Q: What does DFT (PBE) give for CGd2S (P63/mmc)?
A: The total magnetic moment per atom is 3.50 μ_B/atom.

Task: estimate the DFT (r2SCAN) result for NbO6Sr2Ta (P4/mcc).
Answer: mean energy of the filled oxygen p states -6.47 eV